DFT results

According to r2SCAN, orthorhombic ScNiAl (Cmcm, no. 63) (partner: sapphire(0001)) has a Wad on α-Al2O3(0001) (r2SCAN) of 2.40 J m-2.

According to r2SCAN, hexagonal Hf3Ti3BeGe2 (P-62m, no. 189) (partner: sapphire(0001)) has a Wad on α-Al2O3(0001) (r2SCAN) of 1.74 J m-2.